Computed values

At the HSE06@PBE level, GeSiN2O in Cm, #8 (biaxially strained by -2.25% in the ordered crystal's own (100) plane) shows a calculated largest gap near EF of 5.504 eV and a calculated energy separation between the highest filled and lowest empty states of 5.504 eV. At the DFT-LDA level, CsKPt4Se6 in R3m, #160 shows an orientationally averaged effective hole mass (harmonic average) of 0.990 m0. According to DFT-LDA, a neutral Mo vacancy in MoRuN2 in P63/mmc (32-atom cell, from the pure elements) (remark: doubtful: it includes the strain energy of another functional's geometry) has an energy of formation of 1.86 eV. At the WC level, L10 NiFe(110) surface in P4/mmm, #123 (8.7 Å thick film) shows a density of states N(E) averaged over approximately EF ± 0.2 eV of 0.878 states/eV per atom, a spin polarisation near the Fermi level of -54.63 % and a maximum spin magnetic moment on a single atom of 2.899 μ_B. According to DFT (PBEsol), W3Re in Pm-3n, #223 (remark: doubtful) has a density of states N(E) averaged over approximately EF ± 0.4 eV of 0.701 states/eV per atom. At the DFT (r2SCAN) level, a neutral Cu-on-Bi antisite in BiCu in P63/mmc (32-atom cell, Bi-rich) (remark: doubtful) shows an energy of formation of 0.54 eV. According to DFT (PBE), HfVSi4(010) surface in Amm2, #38 (5.4 Å thick film) has an average nearest-neighbor distance ⟨dNN⟩ of 2.497 Å, a distance between the top and bottom atomic planes of the slab of 3.985 Å and a shortest interatomic distance d_min of 2.379 Å. According to DFT (PBE), the (100) surface of PtPdSi2 in Pmn21 (3.6 Å film) has an average nearest-neighbor distance ⟨dNN⟩ of 2.431 Å, a distance between the top and bottom atomic planes of the slab of 2.551 Å and a shortest interatomic distance d_min of 2.431 Å.